At the LDA level, polar orthorhombic HfO2 (space group 29) with cation-site Sr at 6.25% and compensating O vacancies on 3.12% of the O sublattice ((001) film at 0% biaxial strain, one quasi-random Hf30Sr2O62 cell, single domain, axis 1 the long one and 3 along the polarization as counted from fluorite) (remark: not checked against measurements) shows an elastic constant C11 of 383 GPa, an elastic constant C22 of 361 GPa, an elastic constant C33 of 363 GPa, an elastic constant C23 of 124 GPa, an elastic constant C13 of 127 GPa and an elastic constant C12 of 154 GPa.

At the rev-vdW-DF2 level, the reaction RuCp(CO)* → Ru(Cp)* + CO* on Ru(0001) (remark: this method missed its lab check) shows an activation barrier from the adsorbed reactant of 0.25 eV.

According to r²SCAN ΔSCF on HSE06 geometries, the mean line of the regular Ge atoms inside the amorphous GeO2 in a stack of model 2 of the GeO2/Ge(001) interface (remark: one small model of the interface; includes this model's interface dipole) has a core-level Ge 2p binding-energy shift (relative to the mean line inside the Ge) of 2.20 eV.

According to HSE06-D3(BJ)//r²SCAN+rVV10, the reaction Si2H6(g) → SiH3* + SiH3* (dissociative adsorption) at the two atoms of one dimer (bare Si and bare Si) on Si(001)-2×1 with H background coverage around the reaction site and one P surface atom at the nearest like site not bonded to that site (no H on P, 2.36 nm² cell) (remark: not checked against measurements) has an adsorption energy before reaction (negative if bound) of -0.65 eV and a reaction energy (from the separated reactants to the product) of -2.89 eV.

According to r²SCAN, the 12 Ga atoms in a-In–Ga–Zn–O with cation ratio In:Ga:Zn = 1:1:4 (defect-free, quenched sample 1) (remark: not checked against measurements; a learned potential made the glass) has a mean initial-state Ga 1s binding-energy shift (of the 11 bonded to 4 O, relative to the mean of all) of 0.00 eV.

According to r²SCAN+rVV10, single Sc atom on freestanding 1T-PtSe2 monolayer with one Se vacancy in the top Se layer (at the transition state for passing through) has a deformation energy of the sheet of 3.51 eV.

At the scalar-relativistic r²SCAN level, an isolated system of one neutral aluminum atom and one neutral zirconium atom (lowest electronic state found, spin-unrestricted) shows a net number of unpaired spins (0.2 Å apart) of 3, a net number of unpaired spins (0.25 Å apart) of 1, a net number of unpaired spins (0.3 Å apart) of 1, a net number of unpaired spins (0.35 Å apart) of 1, a net number of unpaired spins (0.4 Å apart) of 1 and a net number of unpaired spins (0.45 Å apart) of 1.

At the ωB97X-D3(BJ) level, an intermediate complex in the ligand exchange WCl6 + BH3 → WHCl5 + BH2Cl in the gas phase (singlet, with both the old and the new bonds) shows a B-Cl distance (bond that the reaction forms) of 1.85 Å and a B-Cl Mayer bond order (bond that the reaction forms) of 0.89.

At the r²SCAN level, an aluminum-on-niobium substitution (AlNb) in trigonal LiNbO3 (remark: this charge state isn't settled) shows a local moment on the Al atom (charge +3, in its PAW sphere) of 0.00 μB and a local moment on the Al atom (charge +1, in its PAW sphere) of 0.00 μB.

According to LDA, the 8-formula-unit anatase TiO2 supercell with 2 Si substituted for Ti (one quasi-random cell, stress-free, space group C2/m, the ideal anatase cell's axes a ≤ b) (remark: the same calculation in r2SCAN+rVV10 missed its lab check) has a soft-mode frequency along a of 180 cm-1, a soft-mode frequency along b of 224 cm-1, a soft-mode frequency along c of 224 cm-1, a soft-mode share of the ionic permittivity along a of 0.19, a soft-mode share of the ionic permittivity along b of 0.25 and a soft-mode share of the ionic permittivity along c of 0.21.

According to transition-state theory on rev-vdW-DF2//r²SCAN+rVV10, the reaction O-H* + Ru(acac)2(CO)2 → O-Ru(acac)(CO)2* + Hacac (Ru(acac)2(CO)2 = bis(acetylacetonato)dicarbonylruthenium) on Cu2O(100) with a bridging OH density of 5.6 nm⁻², as a model of the native oxide on Cu (1.43 nm² cell, gas at 10 Pa) (remark: this method missed its lab check on sticking probabilities; a higher saddle may lie on the way; an unconfirmed saddle; from a constrained structure, not a true saddle) has a log10 of the net rate per site in s⁻¹, ignoring competing reactions (150 °C) of -8.9, a log10 of the net rate per site in s⁻¹, ignoring competing reactions (250 °C) of -8.0, a log10 of the net rate per site in s⁻¹, ignoring competing reactions (350 °C) of -7.3 and a log10 of the net rate per site in s⁻¹, ignoring competing reactions (450 °C) of -6.8.

At the r²SCAN level, interstitial O in monoclinic HfO2 in P21/c (charge 0, on the O site with 3 Hf at 2.04 to 2.14 Å, atom: O with 1 O at 1.49 Å and 3 Hf at 2.15 to 2.28 Å, bonded to the defect's own O) shows a Bader charge of O (ground state) of -0.71 e and a change in the Bader charge of O (from the perfect crystal) of 0.58 e.

At the r²SCAN level, the nitrogen interstitial (N_{i}) in face-centered cubic Au (in the lowest form on its migration path) (remark: the same calculation in PBEsol missed its lab check) shows an isotropic principal value of the elastic dipole (positive if it expands the crystal) of 12.8 eV.

According to r²SCAN, interstitial O in amorphous In-Ga-Zn-O with an In:Ga:Zn atomic ratio of 1:4:1 (at a site where it rests at charge 0 as a peroxide ion, with O bonded to Ga at 1.96 Å, In at 2.28 Å, and O bonded to Ga at 1.97 Å, Ga at 2.11 Å, Fermi level at the conduction band minimum, against ½O2) (remark: a learned potential made the glass; not checked against measurements, and a related check on crystals missed; one site in one model) has a formation energy (charge 0) of 0.64 eV and a formation energy (charge -2) of -1.01 eV.

According to r²SCAN-D4//ωB97X-D3(BJ), the gas-phase dissociative electron attachment e⁻ + CH2C≡CH → C2H⁻ + CH2 (parent molecule: propargyl radical) (remark: not checked against measurements) has a thermochemical threshold energy at 0 K of 3.39 eV.

At the HSE06 on r²SCAN geometries level, an O atom (bonded to 1 Ga and 2 Zn; to 1 Ga and 3 Zn without the defect; 3.19 Å from the defect) at an O vacancy holding two H (charge 0; as two H on metals; the missing O was bonded to 2 Ga and 1 Zn; nearest metals Ga at 1.8 Å, Zn at 2.0 Å, Zn at 2.5 Å, Zn at 2.6 Å and Zn at 3.5 Å) in a-GaZnO (Ga:Zn = 1:2) (remark: such values missed their lab check; a learned potential made the glass; includes a lasting rearrangement of the glass) shows a quadrupole coupling C_Q of ¹⁷O of 3.85 MHz.

According to PBEsol + Landauer transport, Si substituting for Co at the asymmetric 61.9° grain boundary (1 -5 5)/(-7 -1 1) (Σ17) in fluorite CoSi2 (lowest arrangement found, 3.96 antisite atoms per nm²) (remark: the same calculation in r2SCAN missed its lab check on pure metals' clean boundaries; may not be converged) has a specific resistance of 2.14 fΩ m², a mean electron reflection probability (incident from the (1 -5 5) grain) of 63.4 %, a mean electron reflection probability (incident from the (-7 -1 1) grain) of 63.1 % and a Landauer conductance per area of 0.2955 ×10¹⁵ S/m².

According to r²SCAN, SiO2 in #152 (α-quartz structure, in biaxial tension in (11-20), equal strains in the plane, free along its normal) (remark: past the first instability in r2SCAN) has a volume change (at 26% biaxial strain) of 27.1 % and a volume change (at 26.5% biaxial strain) of 27.7 %.

According to PBE0-D3(BJ)//ωB97X-D3(BJ), the gas-phase dissociative ionization e⁻ + Ta(NEt2)2 → Ta(NEt2) + NEt2⁺ (rearranged) + 2 e⁻ (remark: not checked against measurements) has a thermochemical threshold energy at 0 K of 9.07 eV.

At the ωB97X-D3(BJ) level, the first-order saddle point on the gas-phase protolysis pathway from SiBr4 + CH3OH to SiBr3OCH3 + HBr (singlet path) shows a Si-Br distance (breaking bond) of 2.78 Å, a Si-Br Mayer bond order (breaking bond) of 0.50, a H-O distance (breaking bond) of 1.07 Å, a H-O Mayer bond order (breaking bond) of 0.63, a Si-O distance (forming bond) of 1.76 Å and a Si-O Mayer bond order (forming bond) of 0.87.

According to HSE06 (partly with r²SCAN force constants) + T-matrix and Boltzmann transport, a lithium-on-carbon substitution (LiC) in 3C-SiC in #216 (charge +3, Li relaxed off the site, like an interstitial beside a vacancy, no free-carrier scattering) (remark: the same calculation in r2SCAN missed its lab check on dopants that give free carriers; the defect's scattering is probably a little low; may not be converged in the phonon mesh; from a small supercell, whose images affect the defect strongly) has a lattice thermal conductivity at 300 K (1e17 defects/cm³) of 538 W/(m K), a lattice thermal conductivity at 300 K (1e18 defects/cm³) of 515 W/(m K), a lattice thermal conductivity at 300 K (1e19 defects/cm³) of 404 W/(m K) and a lattice thermal conductivity at 300 K (1e20 defects/cm³) of 216 W/(m K).

At the ωB97X-D3(BJ) level, gaseous MoO2Br2⁻ (doublet, anion of: dibromodioxomolybdenum) shows a zero-point energy of 0.211 eV, a lowest harmonic wavenumber of 75 cm-1 and a highest harmonic wavenumber of 1030 cm-1.

According to r²SCAN+rVV10, an antiparallel bilayer of HfS2 on GaS with its upper layer shifted 5/12 of the cell's long diagonal from AbbA AcB stacking (sites lettered from the bottom, anions in capitals, strained to a common lattice, AbbA BaC is at 1/3) (remark: not checked against measurements) has an energy relative to AbbA BaC stacking of 5.31 meV per unit cell, an interlayer spacing between the facing atomic planes of 3.209 Å and an electrostatic potential step (vacuum above minus below) of -21.0 mV.

At the ωB97M-V//ωB97X-D3(BJ) level, the gas-phase dissociation MoCl(CO)2⁺ → Mo(CO)2⁺ + Cl (remark: not checked against measurements; a ground state's spin is unsure) shows a dissociation energy at 0 K of 3.29 eV.